{"compound": "isolated neutral F–Ir atom pair", "system": "head-on impact, CM-frame energies, lowest electronic state obtained", "method": "scalar-relativistic MP2", "remark": "not checked against measurements", "r_min at 1000 eV [Å]": 0.503, "r_min at 3000 eV [Å]": 0.3431}
{"compound": "isolated neutral Ca–W atom pair", "system": "head-on impact, CM-frame energies, lowest electronic state obtained", "method": "scalar-relativistic Hartree-Fock", "remark": "not checked against measurements", "r_min at 300 eV [Å]": 0.848, "r_min at 1000 eV [Å]": 0.613, "r_min at 3000 eV [Å]": 0.4353}
{"compound": "isolated neutral Fe–Sb atom pair", "system": "head-on impact, CM-frame energies, lowest electronic state obtained", "method": "scalar-relativistic PBE0", "remark": "not checked against measurements", "r_min at 1000 eV [Å]": 0.616, "r_min at 3000 eV [Å]": 0.4418}
{"compound": "an isolated pair of neutral Br and Ta atoms", "system": "lowest electronic state found, head-on collision, by centre-of-mass energy", "method": "scalar-relativistic MP2", "remark": "not checked against measurements; lacks spin-orbit coupling, which matters here; less sure, as one determinant describes the pair poorly", "r_min at 1 eV [Å]": 1.847, "r_min at 3 eV [Å]": 1.779, "r_min at 10 eV [Å]": 1.629}
{"compound": "isolated neutral Mn–I atom pair", "system": "head-on impact, CM-frame energies, lowest electronic state obtained", "method": "scalar-relativistic LDA", "remark": "not checked against measurements", "r_min at 1000 eV [Å]": 0.617, "r_min at 3000 eV [Å]": 0.4414}
{"compound": "an isolated pair of neutral Be atoms", "system": "lowest electronic state found, head-on collision, by centre-of-mass energy", "method": "scalar-relativistic MP2", "remark": "not checked against measurements", "r_min at 1 eV [Å]": 1.738, "r_min at 3 eV [Å]": 1.461, "r_min at 10 eV [Å]": 1.065, "r_min at 30 eV [Å]": 0.694, "r_min at 100 eV [Å]": 0.4299, "r_min at 300 eV [Å]": 0.2629}
{"compound": "an isolated pair of neutral Mg and Co atoms", "system": "lowest electronic state found, head-on collision, by centre-of-mass energy", "method": "scalar-relativistic PBE0", "remark": "not checked against measurements", "r_min at 1 eV [Å]": 1.909, "r_min at 3 eV [Å]": 1.705, "r_min at 10 eV [Å]": 1.398, "r_min at 30 eV [Å]": 1.123, "r_min at 100 eV [Å]": 0.869, "r_min at 300 eV [Å]": 0.642}
{"compound": "isolated neutral F–Sb atom pair", "system": "head-on impact, CM-frame energies, lowest electronic state obtained", "method": "scalar-relativistic MP2", "remark": "not checked against measurements", "r_min at 1 eV [Å]": 1.482, "r_min at 3 eV [Å]": 1.433, "r_min at 10 eV [Å]": 1.321, "r_min at 30 eV [Å]": 1.163, "r_min at 100 eV [Å]": 0.942, "r_min at 300 eV [Å]": 0.705}
{"compound": "isolated neutral Li–Ni atom pair", "system": "head-on impact, CM-frame energies, lowest electronic state obtained", "method": "scalar-relativistic MP2", "remark": "not checked against measurements; less sure, as one determinant describes the pair poorly", "r_min at 10 eV [Å]": 1.041}
{"compound": "isolated neutral Br–Zr atom pair", "system": "head-on impact, CM-frame energies, lowest electronic state obtained", "method": "scalar-relativistic ωB97M-V", "remark": "not checked against measurements", "r_min at 1000 eV [Å]": 0.628, "r_min at 3000 eV [Å]": 0.4494}
{"compound": "isolated neutral C–Sr atom pair", "system": "head-on impact, CM-frame energies, lowest electronic state obtained", "method": "scalar-relativistic CCSD(T)", "remark": "not checked against measurements", "r_min at 1000 eV [Å]": 0.3931, "r_min at 3000 eV [Å]": 0.2454}
{"compound": "an isolated pair of neutral Ca and Sn atoms", "system": "lowest electronic state found, head-on collision, by centre-of-mass energy", "method": "scalar-relativistic Hartree-Fock", "remark": "not checked against measurements", "r_min at 1000 eV [Å]": 0.604, "r_min at 3000 eV [Å]": 0.411}
{"compound": "isolated neutral Al–Ar atom pair", "system": "head-on impact, CM-frame energies, lowest electronic state obtained", "method": "scalar-relativistic ωB97M-V", "remark": "not checked against measurements", "r_min at 1000 eV [Å]": 0.4201, "r_min at 3000 eV [Å]": 0.2546}
{"compound": "isolated neutral Cl–Au atom pair", "system": "head-on impact, CM-frame energies, lowest electronic state obtained", "method": "scalar-relativistic MP2", "remark": "not checked against measurements", "r_min at 1 eV [Å]": 1.724, "r_min at 3 eV [Å]": 1.658, "r_min at 10 eV [Å]": 1.514, "r_min at 30 eV [Å]": 1.318, "r_min at 100 eV [Å]": 1.067, "r_min at 300 eV [Å]": 0.843}
{"compound": "isolated neutral Na–Al atom pair", "system": "head-on impact, CM-frame energies, lowest electronic state obtained", "method": "scalar-relativistic CCSD(T)", "remark": "not checked against measurements", "r_min at 1 eV [Å]": 2.106, "r_min at 3 eV [Å]": 1.803, "r_min at 10 eV [Å]": 1.368, "r_min at 30 eV [Å]": 1.048, "r_min at 100 eV [Å]": 0.787, "r_min at 300 eV [Å]": 0.568}
{"compound": "isolated neutral C–Se atom pair", "system": "head-on impact, CM-frame energies, lowest electronic state obtained", "method": "scalar-relativistic ωB97M-V", "remark": "not checked against measurements", "r_min at 1000 eV [Å]": 0.3759, "r_min at 3000 eV [Å]": 0.2298}